Compound  Space group  Case  Functional  Theoretical bandgap [eV]  experiment
Sn3Br2Cl4  Amm2  -  HSE  3.38  -
tetragonal K4PtAu2  I-42d, tetragonal  -  HSE  2.05  -
PtCOCl2  P42/m  -  r2SCAN+D4  1.89  -
orthorhombic TlCuThSe3  Cmcm, orthorhombic  -  HSE  2.42  -
orthorhombic Cu3PS4  Pmn21, orthorhombic  -  r2SCAN+rVV10  1.38  -
tetragonal CdInAlTe4  I-4, tetragonal  -  HSEsol  2.10  -
TlCu2I3  Cmcm  -  HSE  2.88  -
monoclinic Na3Ba2NbN4  C2/c, monoclinic  -  r2SCANh  3.08  -
Cs2AuSn2  I-4  -  HSE  1.14  -
monoclinic RbCd3RhO5  P2/m, monoclinic  -  HSE  1.22  -
C3NCl  P21/m  -  HSE  4.88  -
Ba2Pd3Si5  Ibam  -  r²SCAN  0.00  -
hexagonal TlNiBr3  P63/mmc, hexagonal  -  r2SCAN+rVV10  1.85  -
trigonal Ba2SnSb2S6  P-3, trigonal  -  r²SCAN  1.97  -
cubic WOsSn  F-43m, cubic  -  HSE  0.29  -
hexagonal CaCl2  P-62m, hexagonal  -  DD-RSH-CAM  7.59  CaCl2 (Pnnm): band gap 10.5 eV (single crystal, XPS and quantum yield)
orthorhombic Sr(ClO3)2  Fdd2, orthorhombic  -  r²SCAN  5.83  -
rhombohedral Ca3HfTe2Br6  R-3m, rhombohedral  -  HSE  0.71  -
orthorhombic NaLiBa2H6  Pmmn, orthorhombic  -  r²SCAN  3.18  -
orthorhombic LuAuPb  Pnma, orthorhombic  no spin  r²SCAN  0.00  -
KAcSiS4  Ama2  -  HSEsol  4.13  -
tetragonal NaAlSn2S6  I-42d, tetragonal  -  HSE  3.41  -
antifluorite K2O  -  -  DD-r2SCANH  4.68  -
La2SnSe3  P-4m2  -  HSEsol  0.17  -